Simulation summary

When NScZr (space group P-6m2, #187) (+1.5% (11-20) biaxial strain) is calculated with PET-MAD-S 1.6 (machine-learned potential) (remark: without LO-TO splitting), the ω_max(Γ) is 541 cm^-1.

When Zn2GaBiO6 (space group R3) is calculated with SevenNet-0 (machine-learned potential) (remark: without LO-TO splitting), the ω_max(Γ) is 535 cm^-1.